DFT results

crystal  functional  formation energy relative to the atom in crystalline Si [eV]  energy change in the hop [eV]
silicon diffusion from Si²⁺ via O to Si⁴⁺ in model A of the Si(111)/SiO₂ interface (across-type hop 5, ∠Si–O–Si = 130°)  PET-MAD (a learned potential)  3.01  0.439
Ge hopping along Si²⁺-O-Si³⁺ at a Si(110)/SiO2 interface, model D (across 12: Si-O-Si 134°)  PET-MAD (a learned potential)  3.56  0.323